{"formula": "unsupported (100) slab of rutile TiO2 (space group P42/mnm) containing 5 cation layers", "case": "unpassivated", "xc": "r2SCAN+rVV10", "remark": "not checked against measurements; these methods wrongly put other TiO2 phases below rutile", "energy difference ΔE relative to the bulk tetragonal rutile (P42/mnm) phase [meV per cation]": 402.8}